With scalar-relativistic PBE0, we obtain for an isolated pair of neutral Al and Hg atoms (lowest electronic state found, head-on collision, by centre-of-mass energy) (remark: not checked against measurements) a minimum interatomic separation R_min in a collision at 1000 eV of 0.571 Å and a minimum interatomic separation R_min in a collision at 3000 eV of 0.3975 Å.